DFT results

Compound & Case & Functional & Remark & Result \\
\hline
a-InGaZnO (In:Ga:Zn = 4:2:3) & O atom (bonded to 1 In and 3 Zn at 1.91 to 2.13 Å), defect-free, quenched sample 1 & LAK on r2SCAN geometries & such values missed their lab check; a learned potential made the glass & ¹⁷O quadrupole coupling constant (C_Q) -2.38 MHz \\
amorphous Ga-Zn oxide (Ga:Zn = 1:5) & O atom (bonded to 4 Zn; 3.58 Å from the defect) at interstitial H (charge -1; as a hydroxyl; nearest metals Ga at 2.4 Å, Zn at 2.5 Å, Zn at 2.5 Å, Zn at 2.6 Å and Zn at 3.0 Å) & LAK on r2SCAN geometries & such values missed their lab check; a learned potential made the glass; it may ionize in a larger cell; metals trap two of the electrons, and in HSE06 such forms are almost never as stable as charge +1; includes a lasting rearrangement of the glass & ¹⁷O quadrupole coupling constant (C_Q) 1.64 MHz \\
InGaZnO4 in a low-density amorphous state at 4.75 g/cm³ & O atom (bonded to 1 Ga and 3 Zn at 1.86 to 2.05 Å), defect-free, quenched sample 2 & r2SCAN with semicore states & such values missed their lab check; a learned potential made the glass & ¹⁷O quadrupole coupling constant (C_Q) 1.71 MHz \\
Ga2O3 (amorphous) & O atom (bonded to 3 Ga; 3.72 Å from the defect) at an O vacancy holding one H (charge +1; as H on metal; the missing O was bonded to 3 Ga; nearest metals Ga at 1.7 Å, Ga at 1.8 Å, Ga at 2.4 Å, Ga at 3.0 Å and Ga at 3.1 Å) & LAK on r2SCAN geometries & such values missed their lab check; a learned potential made the glass; includes a lasting rearrangement of the glass & ¹⁷O quadrupole coupling constant (C_Q) 4.73 MHz \\
amorphous In-Ga-O with In:Ga = 2:1 & O atom (bonded to 2 In and 2 Ga at 2.00 to 2.17 Å), defect-free, quenched sample 2 & HSE06 on r2SCAN geometries & such values missed their lab check; a learned potential made the glass & ¹⁷O quadrupole coupling constant (C_Q) 2.63 MHz \\
a-InGaZnO (In:Ga:Zn = 1:3:2) & O atom (bonded to 2 Ga and 1 Zn at 1.87 to 1.98 Å), defect-free, quenched sample 3 & HSE06 on r2SCAN geometries & such values missed their lab check; a learned potential made the glass & ¹⁷O quadrupole coupling constant (C_Q) 6.35 MHz \\
amorphous In-Ga-Zn oxide (In:Ga:Zn = 4:1:1) & O atom (bonded to 2 In, 1 Ga and 1 Zn at 1.90 to 2.27 Å), defect-free, quenched sample 1 & LAK on r2SCAN geometries & such values missed their lab check; a learned potential made the glass; the sign means little, as η is near 1 & ¹⁷O quadrupole coupling constant (C_Q) -2.45 MHz \\
a-InGaZnO (In:Ga:Zn = 1:1:2) & O atom (bonded to 1 In and 2 Ga at 1.80 to 2.09 Å), defect-free, quenched sample 2 & r2SCAN & such values missed their lab check; a learned potential made the glass & ¹⁷O quadrupole coupling constant (C_Q) 3.85 MHz; asymmetry ηQ of the quadrupole coupling tensor 0.44 \\
a-InGaZnO (In:Ga:Zn = 2:1:2) & O atom (neighbours Ga at 1.78 Å (which has 4 O), Ga at 1.85 Å (4 O), In at 2.16 Å (6 O); 2.92 Å from the defect) at an O vacancy (charge +2; the missing O was bonded to 1 In and 2 Ga; nearest metals Ga at 2.6 Å, In at 2.7 Å, Ga at 2.8 Å, Zn at 3.3 Å and Ga at 3.3 Å) & r2SCAN & such values missed their lab check; a learned potential made the glass & ¹⁷O quadrupole coupling constant (C_Q) -4.23 MHz; asymmetry ηQ of the quadrupole coupling tensor 0.52 \\
amorphous In-Ga oxide (In:Ga = 3:1) & O atom (neighbours In at 2.17 Å (which has 4 O), In at 2.20 Å (6 O), In at 2.21 Å (5 O), In at 2.42 Å (5 O); 2.63 Å from the defect) at an O vacancy (charge 0; the missing O was bonded to 3 In; nearest metals In at 1.8 Å, In at 2.2 Å, In at 2.3 Å, In at 2.8 Å and Ga at 3.8 Å) & r2SCAN & such values missed their lab check; a learned potential made the glass & ¹⁷O quadrupole coupling constant (C_Q) -3.21 MHz; asymmetry ηQ of the quadrupole coupling tensor 0.70 \\
amorphous In-Ga-Zn oxide (In:Ga:Zn = 2:1:1) & O atom (bonded to 3 In and 1 Zn at 1.94 to 2.19 Å), defect-free, quenched sample 2 & r2SCAN with semicore states & such values missed their lab check; a learned potential made the glass & ¹⁷O quadrupole coupling constant (C_Q) -1.64 MHz \\
amorphous In2O3 & O atom (bonded to 4 In; 3.84 Å from the defect) at an O vacancy (charge +2; the missing O was bonded to 3 In; nearest metals In at 2.1 Å, In at 2.5 Å, In at 3.3 Å, In at 3.4 Å and In at 3.5 Å) & r2SCAN & such values missed their lab check; a learned potential made the glass; includes a lasting rearrangement of the glass & ¹⁷O quadrupole coupling constant (C_Q) -3.37 MHz; asymmetry ηQ of the quadrupole coupling tensor 0.46 \\
amorphous In-Ga-Zn oxide (In:Ga:Zn = 3:2:1) & O atom (bonded to 2 In and 1 Ga at 1.96 to 2.09 Å), defect-free, quenched sample 1 & LAK on r2SCAN geometries & such values missed their lab check; a learned potential made the glass & ¹⁷O quadrupole coupling constant (C_Q) 4.53 MHz \\
amorphous In-Ga oxide (In:Ga = 1:5) & O atom (bonded to 3 Ga; 2.65 Å from the defect) at an O vacancy holding one H (charge +1; as H on metal; the missing O was bonded to 3 Ga; nearest metals Ga at 1.9 Å, Ga at 2.1 Å, Ga at 2.3 Å, In at 3.0 Å and Ga at 3.4 Å) & r2SCAN & such values missed their lab check; a learned potential made the glass & ¹⁷O quadrupole coupling constant (C_Q) 5.60 MHz; asymmetry ηQ of the quadrupole coupling tensor 0.04 \\
a-InGaZnO (In:Ga:Zn = 3:1:2) & O atom (bonded to 1 In and 3 Zn at 1.95 to 2.39 Å), defect-free, quenched sample 1 & LAK on r2SCAN geometries & such values missed their lab check; a learned potential made the glass; the sign means little, as η is near 1 & ¹⁷O quadrupole coupling constant (C_Q) -2.86 MHz \\
a-InGaZnO (In:Ga:Zn = 2:3:1) & O atom (bonded to 1 In, 2 Ga and 1 Zn at 1.86 to 2.25 Å), defect-free, quenched sample 1 & LAK on r2SCAN geometries & such values missed their lab check; a learned potential made the glass & ¹⁷O quadrupole coupling constant (C_Q) -1.88 MHz \\
amorphous In-Ga-Zn oxide (In:Ga:Zn = 10:1:1) & O atom (bonded to 2 In and 2 Ga at 1.93 to 2.22 Å), defect-free, quenched sample 3 & HSE06 on r2SCAN geometries & such values missed their lab check; a learned potential made the glass; the sign means little, as η is near 1 & ¹⁷O quadrupole coupling constant (C_Q) -1.54 MHz \\
amorphous In-Ga-Zn oxide (In:Ga:Zn = 2:2:1) & O atom (bonded to 3 In; 3.91 Å from the defect) at interstitial H (charge -1; as H on metal; nearest metals In at 1.9 Å, In at 2.0 Å, In at 2.2 Å, Zn at 2.9 Å and Ga at 3.2 Å) & r2SCAN & such values missed their lab check; a learned potential made the glass; usually not the lowest form at this charge & ¹⁷O quadrupole coupling constant (C_Q) 4.34 MHz; asymmetry ηQ of the quadrupole coupling tensor 0.41 \\
a-InGaZnO (In:Ga:Zn = 1:2:1) & O atom (bonded to 1 Ga and 2 Zn; 3.37 Å from the defect) at an O vacancy (charge 0; the missing O was bonded to 1 In and 2 Ga; nearest metals Ga at 1.4 Å, In at 1.7 Å, Ga at 2.9 Å, Zn at 3.3 Å and Ga at 3.4 Å) & HSE06 on r2SCAN geometries & such values missed their lab check; a learned potential made the glass & ¹⁷O quadrupole coupling constant (C_Q) 4.62 MHz \\
amorphous In-Ga-Zn oxide (In:Ga:Zn = 5:1:6) & O atom (bonded to 1 In and 3 Zn at 1.93 to 2.19 Å), defect-free, quenched sample 1 & LAK on r2SCAN geometries & such values missed their lab check; a learned potential made the glass & ¹⁷O quadrupole coupling constant (C_Q) -2.37 MHz \\
a-InGaZnO (In:Ga:Zn = 3:1:1) & O atom (bonded to 3 In and 1 Ga; 2.59 Å from the defect) at an O vacancy holding one H (charge -1; as H on metal; the missing O was bonded to 3 In and 1 Ga; nearest metals Ga at 1.4 Å, In at 2.0 Å, In at 2.5 Å, In at 3.6 Å and Ga at 3.9 Å) & LAK on r2SCAN geometries & such values missed their lab check; a learned potential made the glass; metals trap two of the electrons, and in HSE06 such forms are almost never as stable as charge +1 & ¹⁷O quadrupole coupling constant (C_Q) 2.64 MHz \\
amorphous Ga-Zn-O with Ga:Zn = 1:1 & O atom (bonded to 1 Ga and 3 Zn; to 1 Ga and 2 Zn without the defect; 3.40 Å from the defect) at interstitial H (charge -1; as a hydroxyl; nearest metals Zn at 2.5 Å, Ga at 2.6 Å, Zn at 2.6 Å, Zn at 2.6 Å and Zn at 2.6 Å) & LAK on r2SCAN geometries & such values missed their lab check; a learned potential made the glass; it may ionize in a larger cell; metals trap two of the electrons, and in HSE06 such forms are almost never as stable as charge +1; includes a lasting rearrangement of the glass & ¹⁷O quadrupole coupling constant (C_Q) 4.18 MHz \\
amorphous Ga-Zn oxide (Ga:Zn = 5:1) & O atom (bonded to 2 Ga and 1 Zn at 1.81 to 2.01 Å), defect-free, quenched sample 2 & r2SCAN & such values missed their lab check; a learned potential made the glass & ¹⁷O quadrupole coupling constant (C_Q) 4.42 MHz; asymmetry ηQ of the quadrupole coupling tensor 0.47 \\
amorphous In-Zn oxide (In:Zn = 1:2) & O atom (neighbours Zn at 1.99 Å (which has 4 O), Zn at 2.01 Å (4 O), In at 2.14 Å (5 O), In at 2.31 Å (6 O); 2.35 Å from the defect) at interstitial H (charge -1; as H on metal; nearest metals Zn at 1.5 Å, In at 2.2 Å, Zn at 2.5 Å, In at 2.6 Å and Zn at 2.8 Å) & HSE06 on r2SCAN geometries & such values missed their lab check; a learned potential made the glass; usually not the lowest form at this charge; includes a lasting rearrangement of the glass & ¹⁷O quadrupole coupling constant (C_Q) 2.96 MHz; asymmetry ηQ of the quadrupole coupling tensor 0.42 \\